At the r2SCAN + Boltzmann transport with a constant mean free path level, SrNi2Ge [P63/mmc] (r2SCAN-optimized geometry) (remark: this method missed its lab check; so anisotropic that a polycrystal's value can lie far from the mean) shows a normal Hall coefficient at 295 K (low field along a, negative for n-type conduction) of -1.05 ×10⁻¹⁰ m³/C, an ordinary Hall resistivity per unit field ρH/B at 295 K for weak B along c (negative for electron-like conduction) of 0.609 ×10⁻¹⁰ m³/C and an ordinary Hall effect (OHE) coefficient averaged over orientations at 295 K (weak field, negative for electrons) of -0.494 ×10⁻¹⁰ m³/C. At the RPBE + Boltzmann transport with electron-phonon scattering level, rocksalt lanthanum monoantimonide (remark: the same calculation in r2SCAN missed its lab check on Hall coefficients for a constant mean free path; without dispersion, so weakly bound layers or chains may lie too far apart) shows a low-field Hall coefficient R0 at T = 295 K of -65.8 ×10⁻¹⁰ m³/C and a Hall mobility limited by electron-phonon scattering at T = 295 K of 82 cm²/(V s). According to HSE06 + Boltzmann transport with a constant mean free path, Hf2Ge [I4/mcm] (r2SCAN structure) (remark: the same calculation in r2SCAN missed its lab check; so anisotropic that a polycrystal's value can lie far from the mean) has a normal Hall coefficient at 295 K (low field along a, negative for n-type conduction) of 0.846 ×10⁻¹⁰ m³/C, an ordinary Hall resistivity per unit field ρH/B at 295 K for weak B along c (negative for electron-like conduction) of 14.2 ×10⁻¹⁰ m³/C and an ordinary Hall effect (OHE) coefficient averaged over orientations at 295 K (weak field, negative for electrons) of 5.29 ×10⁻¹⁰ m³/C. According to RPBE + Boltzmann transport with electron-phonon scattering, γ-molybdenum monocarbide [P-6m2] (remark: the same calculation in r2SCAN missed its lab check on Hall coefficients for a constant mean free path) has a normal Hall coefficient at 295 K (low field along a, negative for n-type conduction) of 5.35 ×10⁻¹⁰ m³/C, an ordinary Hall resistivity per unit field ρH/B at 295 K for weak B along c (negative for electron-like conduction) of 8.19 ×10⁻¹⁰ m³/C, an ordinary Hall effect (OHE) coefficient averaged over orientations at 295 K (weak field, negative for electrons) of 6.30 ×10⁻¹⁰ m³/C and a lattice-scattering-limited Hall mobility at 295 K based on averages over directions of 73 cm²/(V s). At the r2SCAN + SOC + Boltzmann transport with a constant relaxation time level, LaOs2Si2 [I4/mmm] (r2SCAN-optimized geometry) (remark: the same calculation in r2SCAN missed its lab check on Hall coefficients for a constant mean free path; so anisotropic that a polycrystal's value can lie far from the mean) shows a normal Hall coefficient at 295 K (low field along a, negative for n-type conduction) of 3.90 ×10⁻¹⁰ m³/C, an ordinary Hall resistivity per unit field ρH/B at 295 K for weak B along c (negative for electron-like conduction) of 4.68 ×10⁻¹⁰ m³/C and an ordinary Hall effect (OHE) coefficient averaged over orientations at 295 K (weak field, negative for electrons) of 4.16 ×10⁻¹⁰ m³/C. According to PBEsol + Boltzmann transport with a constant mean free path, CaAg [Cmcm] (r2SCAN-optimized geometry with lattice parameters a < c < b) (remark: the same calculation in r2SCAN missed its lab check; a component's sign depends on the scattering that is assumed) has a normal Hall coefficient at 295 K (low field along a, negative for n-type conduction) of 0.014 ×10⁻¹⁰ m³/C, an ordinary low-field Hall coefficient RH for B ∥ b at 295 K (negative for electrons) of 0.125 ×10⁻¹⁰ m³/C, an ordinary Hall resistivity per unit field ρH/B at 295 K for weak B along c (negative for electron-like conduction) of -1.88 ×10⁻¹⁰ m³/C and an ordinary Hall effect (OHE) coefficient averaged over orientations at 295 K (weak field, negative for electrons) of -0.581 ×10⁻¹⁰ m³/C. At the HSE06 + Boltzmann transport with a constant mean free path level, CaSn [Cmcm] (relaxed using the r2SCAN functional, c the shortest axis and b the longest) (remark: the same calculation in r2SCAN missed its lab check; a component's sign depends on the scattering that is assumed) shows a normal Hall coefficient at 295 K (low field along a, negative for n-type conduction) of -18.7 ×10⁻¹⁰ m³/C, an ordinary low-field Hall coefficient RH for B ∥ b at 295 K (negative for electrons) of 0.316 ×10⁻¹⁰ m³/C, an ordinary Hall resistivity per unit field ρH/B at 295 K for weak B along c (negative for electron-like conduction) of -4.21 ×10⁻¹⁰ m³/C and an ordinary Hall effect (OHE) coefficient averaged over orientations at 295 K (weak field, negative for electrons) of -7.53 ×10⁻¹⁰ m³/C. At the HSE06 + Boltzmann transport with a constant mean free path level, ScBe5 [P6/mmm] (r2SCAN-optimized geometry) (remark: the same calculation in r2SCAN missed its lab check) shows a normal Hall coefficient at 295 K (low field along a, negative for n-type conduction) of 2.45 ×10⁻¹⁰ m³/C, an ordinary Hall resistivity per unit field ρH/B at 295 K for weak B along c (negative for electron-like conduction) of 0.155 ×10⁻¹⁰ m³/C and an ordinary Hall effect (OHE) coefficient averaged over orientations at 295 K (weak field, negative for electrons) of 1.69 ×10⁻¹⁰ m³/C. At the r2SCAN + Boltzmann transport with a constant mean free path level, AlB2-type vanadium diboride [P6/mmm] (r2SCAN-optimized geometry) (remark: this method missed its lab check; the bands' parts of the mean Hall coefficient nearly cancel, so unequal scattering could change even its sign) shows a normal Hall coefficient at 295 K (low field along a, negative for n-type conduction) of -0.215 ×10⁻¹⁰ m³/C, an ordinary Hall resistivity per unit field ρH/B at 295 K for weak B along c (negative for electron-like conduction) of -0.190 ×10⁻¹⁰ m³/C and an ordinary Hall effect (OHE) coefficient averaged over orientations at 295 K (weak field, negative for electrons) of -0.207 ×10⁻¹⁰ m³/C. According to r2SCAN + Boltzmann transport with a constant relaxation time, CoAs2 [Pnnm] (r2SCAN structure, axes c < a < b) (remark: this method missed its lab check on Hall coefficients for a constant mean free path; a component's sign depends on the scattering that is assumed; so anisotropic that a polycrystal's value can lie far from the mean) has a normal Hall coefficient at 295 K (low field along a, negative for n-type conduction) of -1.95 ×10⁻¹⁰ m³/C, an ordinary low-field Hall coefficient RH for B ∥ b at 295 K (negative for electrons) of -1.92 ×10⁻¹⁰ m³/C, an ordinary Hall resistivity per unit field ρH/B at 295 K for weak B along c (negative for electron-like conduction) of -4.07 ×10⁻¹⁰ m³/C and an ordinary Hall effect (OHE) coefficient averaged over orientations at 295 K (weak field, negative for electrons) of -2.65 ×10⁻¹⁰ m³/C. At the r2SCAN + SOC + Boltzmann transport with a constant mean free path level, YNi2Ge2 [I4/mmm] (r2SCAN structure) (remark: the same calculation in r2SCAN missed its lab check) shows a normal Hall coefficient at 295 K (low field along a, negative for n-type conduction) of 0.897 ×10⁻¹⁰ m³/C, an ordinary Hall resistivity per unit field ρH/B at 295 K for weak B along c (negative for electron-like conduction) of -1.05 ×10⁻¹⁰ m³/C and an ordinary Hall effect (OHE) coefficient averaged over orientations at 295 K (weak field, negative for electrons) of 0.248 ×10⁻¹⁰ m³/C. According to RPBE + Boltzmann transport with electron-phonon scattering, LuCd2 [P6/mmm] (remark: the same calculation in r2SCAN missed its lab check on Hall coefficients for a constant mean free path; the lattice has imaginary phonons at 295 K in one or more functionals; the phonons aren't converged) has a normal Hall coefficient at 295 K (low field along a, negative for n-type conduction) of -1.29 ×10⁻¹⁰ m³/C, an ordinary Hall resistivity per unit field ρH/B at 295 K for weak B along c (negative for electron-like conduction) of 2.44 ×10⁻¹⁰ m³/C and an ordinary Hall effect (OHE) coefficient averaged over orientations at 295 K (weak field, negative for electrons) of -0.049 ×10⁻¹⁰ m³/C. According to PBEsol + Boltzmann transport with a constant relaxation time, Au (gold) [Fm-3m] (r2SCAN-optimized geometry) (remark: the same calculation in r2SCAN missed its lab check on Hall coefficients for a constant mean free path) has a low-field Hall coefficient R0 at T = 295 K of -0.801 ×10⁻¹⁰ m³/C. At the LAK + Boltzmann transport with a constant mean free path level, Y2Ir3Ge5 [Ibam] (r2SCAN structure, axes c < a < b) (remark: the same calculation in r2SCAN missed its lab check) shows a normal Hall coefficient at 295 K (low field along a, negative for n-type conduction) of 3.06 ×10⁻¹⁰ m³/C, an ordinary low-field Hall coefficient RH for B ∥ b at 295 K (negative for electrons) of -1.26 ×10⁻¹⁰ m³/C, an ordinary Hall resistivity per unit field ρH/B at 295 K for weak B along c (negative for electron-like conduction) of 8.51 ×10⁻¹⁰ m³/C and an ordinary Hall effect (OHE) coefficient averaged over orientations at 295 K (weak field, negative for electrons) of 3.44 ×10⁻¹⁰ m³/C. At the HSE06 + Boltzmann transport with a constant relaxation time level, hcp zinc metal [P63/mmc] (r2SCAN-optimized geometry) (remark: the same calculation in r2SCAN missed its lab check on Hall coefficients for a constant mean free path; a component's sign depends on the scattering that is assumed) shows a normal Hall coefficient at 295 K (low field along a, negative for n-type conduction) of -0.528 ×10⁻¹⁰ m³/C, an ordinary Hall resistivity per unit field ρH/B at 295 K for weak B along c (negative for electron-like conduction) of 2.13 ×10⁻¹⁰ m³/C and an ordinary Hall effect (OHE) coefficient averaged over orientations at 295 K (weak field, negative for electrons) of 0.358 ×10⁻¹⁰ m³/C. At the PBEsol + Boltzmann transport with a constant relaxation time level, MgNi2Sn [Fm-3m] (r2SCAN-optimized geometry) (remark: the same calculation in r2SCAN missed its lab check on Hall coefficients for a constant mean free path) shows a low-field Hall coefficient R0 at T = 295 K of 0.335 ×10⁻¹⁰ m³/C. According to PBEsol + Boltzmann transport with a constant mean free path, NiTe [R-3m] (r2SCAN structure) (remark: the same calculation in r2SCAN missed its lab check; without dispersion, so weakly bound layers or chains may lie too far apart) has a normal Hall coefficient at 295 K (low field along a, negative for n-type conduction) of 1.34 ×10⁻¹⁰ m³/C, an ordinary Hall resistivity per unit field ρH/B at 295 K for weak B along c (negative for electron-like conduction) of 2.34 ×10⁻¹⁰ m³/C and an ordinary Hall effect (OHE) coefficient averaged over orientations at 295 K (weak field, negative for electrons) of 1.67 ×10⁻¹⁰ m³/C. According to PBEsol + Boltzmann transport with a constant mean free path, Co2Al9 [P21/c] (crystal structure from r²SCAN, cell edges a, b, c in order of increasing length) (remark: the same calculation in r2SCAN missed its lab check; so anisotropic that a polycrystal's value can lie far from the mean) has an ordinary Hall effect (OHE) coefficient averaged over orientations at 295 K (weak field, negative for electrons) of 2.49 ×10⁻¹⁰ m³/C. According to PBEsol + Boltzmann transport with a constant relaxation time, Ti2ReB2 [P4/mbm] (r2SCAN-optimized geometry) (remark: the same calculation in r2SCAN missed its lab check on Hall coefficients for a constant mean free path; a component's sign depends on the scattering that is assumed; so anisotropic that a polycrystal's value can lie far from the mean) has a normal Hall coefficient at 295 K (low field along a, negative for n-type conduction) of 0.992 ×10⁻¹⁰ m³/C, an ordinary Hall resistivity per unit field ρH/B at 295 K for weak B along c (negative for electron-like conduction) of 1.55 ×10⁻¹⁰ m³/C and an ordinary Hall effect (OHE) coefficient averaged over orientations at 295 K (weak field, negative for electrons) of 1.18 ×10⁻¹⁰ m³/C. At the r2SCAN + SOC + Boltzmann transport with a constant relaxation time level, La6Ge3I5 [C2/m] (r2SCAN-relaxed structure, b < c < a) (remark: the same calculation in r2SCAN missed its lab check on Hall coefficients for a constant mean free path; without dispersion, so weakly bound layers or chains may lie too far apart; so anisotropic that a polycrystal's value can lie far from the mean) shows an ordinary Hall effect (OHE) coefficient averaged over orientations at 295 K (weak field, negative for electrons) of -24.1 ×10⁻¹⁰ m³/C. According to PBEsol + Boltzmann transport with a constant relaxation time, SrCu2As2 [I4/mmm] (r2SCAN-optimized geometry) (remark: the same calculation in r2SCAN missed its lab check on Hall coefficients for a constant mean free path) has a normal Hall coefficient at 295 K (low field along a, negative for n-type conduction) of 5.59 ×10⁻¹⁰ m³/C, an ordinary Hall resistivity per unit field ρH/B at 295 K for weak B along c (negative for electron-like conduction) of 1.85 ×10⁻¹⁰ m³/C and an ordinary Hall effect (OHE) coefficient averaged over orientations at 295 K (weak field, negative for electrons) of 4.34 ×10⁻¹⁰ m³/C. According to PBEsol + Boltzmann transport with a constant mean free path, NbNiP [Pnma] (DFT-r2SCAN optimised structure, b0 < a0 < c0) (remark: the same calculation in r2SCAN missed its lab check; the mean Hall coefficient's sign depends on the scattering that is assumed) has a normal Hall coefficient at 295 K (low field along a, negative for n-type conduction) of 12.6 ×10⁻¹⁰ m³/C, an ordinary low-field Hall coefficient RH for B ∥ b at 295 K (negative for electrons) of 10.5 ×10⁻¹⁰ m³/C, an ordinary Hall resistivity per unit field ρH/B at 295 K for weak B along c (negative for electron-like conduction) of -19.4 ×10⁻¹⁰ m³/C and an ordinary Hall effect (OHE) coefficient averaged over orientations at 295 K (weak field, negative for electrons) of 1.25 ×10⁻¹⁰ m³/C. According to r2SCAN + SOC + Boltzmann transport with a constant mean free path, SrPt5 [P6/mmm] (r2SCAN-optimized geometry) (remark: the same calculation in r2SCAN missed its lab check; the mean Hall coefficient's sign depends on the scattering that is assumed) has a normal Hall coefficient at 295 K (low field along a, negative for n-type conduction) of -0.820 ×10⁻¹⁰ m³/C, an ordinary Hall resistivity per unit field ρH/B at 295 K for weak B along c (negative for electron-like conduction) of 0.343 ×10⁻¹⁰ m³/C and an ordinary Hall effect (OHE) coefficient averaged over orientations at 295 K (weak field, negative for electrons) of -0.432 ×10⁻¹⁰ m³/C. According to PBEsol + Boltzmann transport with electron-phonon scattering, AuCu3-type LuPd3 (remark: the same calculation in r2SCAN missed its lab check on Hall coefficients for a constant mean free path) has a low-field Hall coefficient R0 at T = 295 K of 0.708 ×10⁻¹⁰ m³/C and a Hall mobility limited by electron-phonon scattering at T = 295 K of 6.9 cm²/(V s).